First-principles data

Crystal  System  Functional  Remark  ΔE per surface charge pair added by HF uptake, vs. the bare slab (negative if favorable) [eV]
free-standing (101) slab of polar orthorhombic (Pca21) ZrO2 with 8 cation layers  polarized along c, with F⁻ and H⁺ adsorbed on the positive and negative surfaces respectively, each at a coverage of 1 per 37 Å²  PBEsol on r2SCAN+rVV10 geometries  not checked against measurements; the bare film is only metastable  -3.415